First-principles data

## Sc2Co3Si5 (C2/c)
r²SCAN results
remark: the magnetic order is undecided
total magnetic moment per atom: 0.0 μB per atom